First-principles data

At the PET-OMAD-S (machine-learned potential) level, tetragonal MgAuP in P4/nmm (remark: without LO-TO splitting) shows a highest zone-center phonon frequency of 334 cm⁻¹.
According to GGA-PBEsol, W8NbMo in P-1 (remark: without LO-TO splitting) has a highest zone-center phonon frequency of 273 cm⁻¹.
According to r²SCAN, tetragonal AgScGeS4 in I-4 (remark: without LO-TO splitting) has a highest zone-center phonon frequency of 380 cm⁻¹.
At the r²SCAN level, cubic TiAgCu4 in F-43m (+1.5% shear strain between [001] and [110]) (remark: without LO-TO splitting) shows a highest zone-center phonon frequency of 357 cm⁻¹.
At the GGA-PBEsol level, monoclinic NbV3Pd8 in C2/m (remark: without LO-TO splitting) shows a highest zone-center phonon frequency of 233 cm⁻¹.
According to SevenNet-0 (machine-learned potential), tetragonal Sr5Sb2OTe in P4/mmm (remark: without LO-TO splitting) has a highest zone-center phonon frequency of 281 cm⁻¹.
According to r²SCAN, rhombohedral Ag2PbSe2O8 in R-3m (remark: without LO-TO splitting) has a highest zone-center phonon frequency of 855 cm⁻¹.
At the GGA-PBEsol level, trigonal B4NP3 in P3m1 (remark: without LO-TO splitting) shows a highest zone-center phonon frequency of 950 cm⁻¹.